First-principles data

1. MnPd4Al5 [P4/mmm]: PBEsol enthalpy of formation -0.75 eV atom⁻¹